DFT results

[r²SCAN] MnIrCoGe (F-43m): density of states within about 0.4 eV of the Fermi level = 0.262 states/eV per atom, spin polarisation near the Fermi level = 76.82 %, largest spin moment on one atom = 3.545 μB